Computed values

| crystal | symmetry | theory | net magnetic moment μ [μB/atom] |
|---|---|---|---|
| NbRh2NaO6 | R-3 | r2SCAN | 0.00 |
| Ni4HfAs4 | C2/m | r²SCAN+rVV10 | 0.00 |
| La2Si2O7 | C2/m | HSE06 | 0.00 |
| GaWSi | P3_212 | r2SCAN | 0.00 |
| LaMnHfO5 | P21/c | r²SCAN+U | 0.00 |
| MnTe2 | P-3m1 | r2SCAN | 1.04 |
| Ti2Ni3Bi3 | Cmcm | r²SCAN+rVV10 | 0.07 |
| MnLaPO | P4/nmm | HSE06 | 0.00 |